Task: estimate the r2SCAN+rVV10 result for butanal adsorbed on hydroxylated monoclinic HfO2(-111), with 2.3 terminal OH and 2.3 bridging OH per nm² (not dissociated, surface concentration 0.76E14 cm-2) (remark: a bond of the surface opens).
Answer: length of the shortest adsorbate-to-surface O-Hf bond 2.02 Å, length of the shortest adsorbate-to-surface C-O bond 1.46 Å, maximum adsorption-induced C–O bond length change 0.163 Å, largest change in C-C bond length on adsorption 0.021 Å and maximum adsorption-induced C–H bond length change -0.014 Å